PBEsol ΔSCF on r2SCAN+rVV10 geometries gives a surface Si atom (bonded to 4 Ni and Si, and to C of the adsorbate; 0.1 Å above the adsorbate-free surface's top heavy atom) beside adsorbed MgCp2 (with a ligand detached from its metal) on pristine NiSi(010) in the Pnma setting with b as the smallest lattice parameter (surface concentration Γ = 0.89 nm⁻²) (remark: its lab check passed, but had no case like this; the thin slab distorts; the surface is metastable, as it has a lower form; partly dissociated, with a bond stretched by over 18%; at best metastable, as a reacted form is lower) a Si 2p3/2 CLS relative to the substrate component of 0.03 eV.
HSE06 ΔSCF on r2SCAN+rVV10 geometries gives a Si atom (bonded to 2 Cl, and to O of the surface) of intact adsorbed SiCl2 on hydroxylated (1̄11) surface of monoclinic HfO₂ with 2.3 terminal and 2.3 bridging OH groups per nm² (surface concentration Γ = 0.76 nm⁻²) (remark: not checked against measurements; at best metastable, as a reacted form is lower) a ΔBE(Si 2p3/2) vs. gas-phase SiCl₂ (reference Si bonded to 2 Cl) of -2.58 eV.
PBEsol ΔSCF on r2SCAN+rVV10 geometries gives a Si atom (in C5H16NSi, which has no bond to the surface; bonded to 3 C and N) of reacted SiMe3(NMe2) (turned into C5H16NSi (with H from the slab, with no bond to the surface)) on cubic (zinc-blende) ZnS(110) with a 1:1 H₂S:top-layer Zn ratio, one third of the H₂S split to SH + H (surface concentration Γ = 0.82 nm⁻²) (remark: not checked against measurements; the surface is metastable, as it has a lower form; other products may be lower) a Si 2p3/2 CLS (reference: Si bonded to N and 3 C in SiMe3(NMe2) vapor) of 1.20 eV.